Q: What does hybrid DFT (HSE06) give for monoclinic NaBF4 (P21/m, no. 11)?
A: The calculated E_gap is 10.4 eV.

Q: What does DFT (r2SCAN) give for Hf2Ti2C3S (P63/mmc)?
A: The volume is 13 Å³ per atom.

Task: estimate the r2SCAN+rVV10 result for monoclinic Mg2MnAl2N5 (C2, no. 5).
Answer: total magnetic moment per atom 0.2 Bohr magnetons per atom

Q: What does DFT (r2SCAN) give for monoclinic ThAsSe (P21/c, no. 14)?
A: The total magnetic moment per atom is 0.0 Bohr magnetons per atom.

Q: What does r2SCAN+U give for MnV2O5 (Cmcm)?
A: The max. atomic moment is 4.10 μB, the μ_0M is 0.00 T and the energy by which FM order is favored over the best competing order is -7 meV per magnetic atom.

Task: estimate the DFT (r2SCAN) result for orthorhombic TbHO (Pnma, no. 62).
Answer: ΔH_f -2.5 eV atom⁻¹

Q: What does PBEsol+DMFT at 600 K, paramagnetic give for trigonal MnNbI6 (P312, no. 149) (double counting: following, kelvin: 600)?
A: The largest long-time local moment (z component, paramagnetic DMFT) is 4.8 μB and the maximum instantaneous local moment along a single axis (DMFT) is 4.82 μB.

Task: estimate the r2SCAN+rVV10 result for orthorhombic PbNi3O6 (Cmcm, no. 63).
Answer: volume 12 Å³ per atom

Q: What does r2SCAN0 give for cubic Rb2TlAlF6 (Fm-3m, no. 225)?
A: The calculated E_gap is 7.6 eV.

Q: What does DFT (PBE) give for HoScO3 (Pnma)?
A: The crystallographic density D_x is 6.92 g/cm³ and the energy relative to competing phases is 36 meV atom⁻¹.

Q: What does r2SCAN+rVV10 give for orthorhombic NaNi2GeO6 (Cmcm, no. 63)?
A: The crystallographic density D_x is 4.44 g/cm³, the energy relative to competing phases is 32 meV atom⁻¹, the cohesive energy is 4.65 eV atom⁻¹ and the total DOS at the Fermi energy is 0.27 per eV per atom.

Q: What does r2SCAN, harmonic give for trigonal LuCuS2 (P3m1, no. 156)?
A: The minimum optical phonon frequency at q = 0 (r2SCAN, imaginary given as negative) is 81 cm^-1, the ω_max(Γ) (r2SCAN, no LO-TO splitting) is 347 cm^-1, the lowest phonon frequency at cell-doubling wave vectors from r2SCAN (negative values denote imaginary modes) is 36 cm^-1, the frequency of the most unstable phonon mode from r2SCAN (negative, or 0 if all modes are stable) is 0 cm^-1, the maximum phonon wavenumber at the r2SCAN level is 360 cm^-1 and the r²SCAN mean phonon frequency is 184 cm^-1.

Task: estimate the DFT (r2SCAN) result for hexagonal ScMgB (P63/mmc, no. 194) (no spin).
Answer: bulk modulus 76 GPa

Q: What does DFT (r2SCAN) give for tetragonal SrN2 (I4/mmm, no. 139)?
A: The ΔH_f is -0.6 eV atom⁻¹.

Q: What does DFT (PBE) give for Li5CdSnBi (R3m)?
A: The crystallographic density D_x is 5.05 g/cm³, the energy relative to competing phases is 14 meV atom⁻¹, the cohesive energy is 2.23 eV atom⁻¹ and the total DOS at the Fermi energy is 0.08 per eV per atom.

Q: What does DFT (r2SCAN) give for orthorhombic Ti4Cu2P3 (Amm2, no. 38)?
A: The total magnetic moment per atom is 0.0 Bohr magnetons per atom.

Task: estimate the HSEsol result for ZnBe2Pt2S5 (I-4m2).
Answer: volume 17 Å³ per atom

Task: estimate the r2SCAN+rVV10 result for PdAu (I41/amd).
Answer: calculated E_gap 0.0 eV

Task: estimate the optB86b-vdW result for trigonal MoSeS (P3m1, no. 156).
Answer: ΔH_f -0.8 eV atom⁻¹

Q: What does r2SCAN+U give for monoclinic RaMnO2 (C2/c, no. 15)?
A: The volume is 18 Å³ per atom.

Q: What does DFT (r2SCAN) give for orthorhombic AlRhSe3 (Pna21, no. 33)?
A: The crystallographic density D_x is 6.36 g/cm³, the energy relative to competing phases is 79 meV atom⁻¹ and the cohesive energy is 4.01 eV atom⁻¹.

Task: estimate the DFT (r2SCAN) result for orthorhombic K5Cu4O9 (Immm, no. 71).
Answer: total magnetic moment per atom 0.0 Bohr magnetons per atom

Q: What does r2SCAN linear response give for Sr2CuO2Br2 (I4/mmm)?
A: The width of the magnon spectrum calculated by linear response is 469 meV, the Weiss temperature from linear-response exchange parameters is -275 K, the magnon velocity from linear response is 149.2 km s⁻¹ and the Néel temperature in the mean-field approximation (linear response) is 402 K.

Task: estimate the DFT (PBEsol) result for Co3ZnH (P3m1) (remark: the magnetic order is undecided).
Answer: total magnetic moment per atom 0.8 Bohr magnetons per atom